According to PET-MAD-S 1.6 (machine-learned potential), orthorhombic ordered Sc0.75In0.25N [Pmmm] has an energy of formation of -1.64 eV per atom.
At the PBEsol level, tetragonal barium titanium iron oxide (Ba2TiFeO6) [P4/mmm] (cell parameters taken from Sr2TiFeO6) shows a density of states within about 0.2 eV of the Fermi level of 0.176 states/eV per atom, a spin polarisation near the Fermi level of -52.79 % and a largest spin moment on one atom of 2.449 μB.